Calculated properties

Q: What does DFT-r2SCAN give for one additional S atom incorporated in an amorphous Ti42Si8N50 matrix (in one cell, at the most stable site, with nearby atoms Si 2.19, Ti 2.31, Ti 2.56 Å away) (remark: a most stable site has a host atom moved to another place, and a lower one may have been missed; a learned potential made the glass)?
A: The ν_min of the three S modes (host fixed) is 247 1/cm, the frequency of the second-lowest of the three sulfur vibrational modes with the host held fixed is 255 1/cm and the frequency of the highest of three localized S vibrations with the host held fixed is 390 1/cm.